formula; system; theory; remark; effective Hubbard correlation energy U of the defect at charge -2 [eV]; effective Hubbard correlation energy U of the defect at charge -3 [eV]
near-interface Si vacancy, SiO2 on the polar faces of 4H SiC, model no. 3; 3.2 Å into the 4H-SiC from interface 1, the Si face, (0001), of 4H-SiC against SiO2, at a site bonded to 4 C; HSE; "one site in one model; this method missed its lab check"; 0.83; 0.51